DFT results

Calculations on an O_i^{0} center in cubic Cu3 O4 Y1 (Pm-3n, No. 223) (32-atom cell) with MS0 yield a near-Fermi-level density of states (DOS, window half-width ≈ 0.4 eV) of 0.372 states/eV per atom.

Calculations on tetragonal Cs2 F5 Mo1 O1 (I4mm, No. 107) with r2SCAN yield a max. atomic spin moment ms of 0.534 Bohr magnetons.

With r2SCAN, we obtain for P substituting for O (site 6 of 7) in PbZr3O7 (P21/m) (1 in 28) a lattice constant a of 7.114 Å, a b-axis length of 4.106 Å, a c lattice constant of 11.54 Å, an average distance from the impurity site to the 4 nearest atoms of 2.560 Å and a relative change in mean atomic volume of 2.679 %.

Calculations on monoclinic Cd1 Mg6 O8 Zn1 (C2/m, No. 12) with HSE06 yield a ΔEf of -2.37 eV/atom.

Calculations on the monoclinic Ca3 Pd1 Zn8(1 0 0) surface (C2/m, No. 12) (4.4 Å film) with PBEsol yield a near-Fermi-level density of states (DOS, window half-width ≈ 0.2 eV) of 0.601 states/eV per atom.

Calculations on a W_Si center in akimotoite (magnesium metasilicate) (1 in 8) with DD-r2SCANH yield a calculated gap between the highest occupied and lowest unoccupied levels of 3.518 eV, a total spin moment per cell of 2 Bohr magnetons and a max. atomic spin moment ms of 1.577 Bohr magnetons.

With r2SCAN, we obtain for a V_Y^{0} center in cubic Mg1 N1 Y3 (Pm-3m, No. 221) (40-atom cell, from the pure elements) a formation energy of 2.56 eV.

With optB88-vdW, we obtain for a Zn_Hg center in rhombohedral Cd1 Hg1 S2 (R3m, No. 160) (1 in 7) a ΔE_sub of -1.10 eV.

Calculations on an In_Pd center in hexagonal Pd2 Sn3 (P6_3/mmc, No. 194) (1 in 12) with r2SCAN+SOC yield a near-Fermi-level density of states (DOS, window half-width ≈ 0.4 eV) of 0.366 states/eV per atom.

Calculations on the tetragonal C3 Hf4 N1(1 1 0) surface (P4/mmm, No. 123) (11.4 Å film) with SOGGA (remark: doubtful: it includes the strain energy of another functional's geometry) yield an E_surf of 1.95 J/m2.

With r2SCAN, we obtain for a neutral Zn-on-Ni antisite in ZnNi2Se4 (I41/amd) (28-atom cell, from the pure elements) a formation energy of -0.27 eV.

Calculations on tetragonal Cu1 Sb3 Ta2 (P-4m2, No. 115) with PBEsol yield a near-Fermi-level density of states (DOS, window half-width ≈ 0.4 eV) of 0.520 states/eV per atom.

Calculations on the orthorhombic Ge1 Pt1 Sc1(0 0 1) surface (Pnma, No. 62) (11.1 Å film) with r2SCAN (remark: doubtful) yield a near-Fermi-level density of states (DOS, window half-width ≈ 0.2 eV) of 0.468 states/eV per atom.

With WC, we obtain for a Sc_Zn^{0} center (site 1 of 3) in tetragonal Au4 Sc1 Zn3 (P4/mmm, No. 123) (32-atom cell, from the pure elements) (remark: doubtful: it includes the strain energy of another functional's geometry) a formation energy of -0.41 eV.

With HSEsol, we obtain for the hexagonal As3 Ca2 Pd6(10-10) surface (P-62m, No. 189) (18.9 Å film) (remark: doubtful: it includes the strain energy of another functional's geometry) an E_surf of 0.97 J/m2.

Calculations on the orthorhombic In2 Pt1 Sc1(0 0 1) surface (Cmcm, No. 63) (7.6 Å film) with PBEsol yield a near-Fermi-level density of states (DOS, window half-width ≈ 0.2 eV) of 0.677 states/eV per atom.